With PET-OMAD-S (machine-learned potential), we obtain for alpha-Al<sub>4</sub>C<sub>4</sub>Si (+1.5% biaxial strain in the (0001) plane) a lowest zone-centre optic mode frequency (negative when imaginary) of 79.61 cm⁻¹. Calculations on γ-Ge<sub>3</sub>N<sub>4</sub> [Fd-3m] (+2% uniaxial strain along [001]) with r2SCAN yield a lowest zone-centre optic mode frequency (negative when imaginary) of 147.6 cm⁻¹. With r2SCAN+D3(BJ), we obtain for monoclinic vanadium molybdenum niobium sulfide VMoNbS<sub>6</sub> [Cm] (-2% biaxial strain in the (001) plane) a lowest zone-centre optic mode frequency (negative when imaginary) of 126.2 cm⁻¹. With WC, we obtain for rhombohedral strontium gold phosphide Sr<sub>2</sub>AuP [R3m] a lowest zone-centre optic mode frequency (negative when imaginary) of 64.73 cm⁻¹. Calculations on cubic intermetallic CaPd<sub>7</sub> [Fm-3m] with HSE06 yield a lowest zone-centre optic mode frequency (negative when imaginary) of 96.06 cm⁻¹. Calculations on tetragonal intermetallic Pd<sub>4</sub>Ni [I4/mmm] (-1% uniaxial strain along [110]) with PBEsol yield a lowest zone-centre optic mode frequency (negative when imaginary) of 90.17 cm⁻¹. With HSE06, we obtain for cubic palladium germanide PdGe [P2<sub>1</sub>3] (at 5 GPa) a lowest zone-centre optic mode frequency (negative when imaginary) of 60.57 cm⁻¹. Calculations on monoclinic Pb<sub>3</sub>S<sub>2</sub>Se [C2/c] (-1.6% biaxial strain in the (001) plane) with PBEsol yield a lowest zone-centre optic mode frequency (negative when imaginary) of 42.77 cm⁻¹. With PBEsol, we obtain for orthorhombic intermetallic Hf<sub>2</sub>NbRh<sub>6</sub>Zn<sub>3</sub> [Immm] (-1.5% uniaxial strain along [010]) a lowest zone-centre optic mode frequency (negative when imaginary) of 69.10 cm⁻¹. Calculations on orthorhombic Cd<sub>3</sub>Hg<sub>3</sub>SeTe<sub>5</sub> [Pmm2] with Stillinger-Weber (force field) yield a lowest zone-centre optic mode frequency (negative when imaginary) of 28.78 cm⁻¹. With GFN1-xTB (tight binding), we obtain for monoclinic GeSi<sub>2</sub>Sn [Cc] a lowest zone-centre optic mode frequency (negative when imaginary) of 43.17 cm⁻¹. Calculations on tetragonal intermetallic Ag<sub>3</sub>CoAl<sub>4</sub> [P4/mmm] with MACE-MPA-0 (machine-learned potential) yield a lowest zone-centre optic mode frequency (negative when imaginary) of 33.45 cm⁻¹. With MACE-MPA-0 (machine-learned potential), we obtain for hexagonal lanthanum indium oxide LaInO<sub>3</sub> [P6<sub>3</sub>/mmc] a lowest zone-centre optic mode frequency (negative when imaginary) of 62.88 cm⁻¹. With PET-OMAD-S (machine-learned potential), we obtain for tetragonal intermetallic TaVCu<sub>6</sub>Zn<sub>4</sub> [I4/mmm] (+1.2% shear strain between [110] and [001]) a lowest zone-centre optic mode frequency (negative when imaginary) of 86.54 cm⁻¹. Calculations on orthorhombic intermetallic WMoRhPt [Pmmm] with MACE-MPA-0 (machine-learned potential) yield a lowest zone-centre optic mode frequency (negative when imaginary) of 91.76 cm⁻¹. With PBEsol, we obtain for rhombohedral calcium palladium antimonide Ca<sub>2</sub>Pd<sub>3</sub>Sb [R-3m] a lowest zone-centre optic mode frequency (negative when imaginary) of 73.78 cm⁻¹, a phonon resistivity ρ<sub>ph</sub> perpendicular to c at room temperature of 22.30 μΩ cm, a phonon-limited resistivity along the c axis at room temperature of 8.978 μΩ cm, an electron-phonon mass enhancement parameter λ of 0.266 and a mean free path of electrons at room temperature of 10.78 nm.